Simulation summary

When gaseous TeHF⁻ (doublet, anion of: fluorohydridotellurium) is calculated with ωB97X-D3(BJ), the Hirshfeld charge on the Te atom is -0.43 e, the Hirshfeld charge on the H atom is -0.05 e, the Hirshfeld charge on the F atom is -0.52 e, the Hirshfeld spin population on the Te atom is 0.77, the Hirshfeld spin population on the H atom is 0.02 and the Hirshfeld spin population on the F atom is 0.21.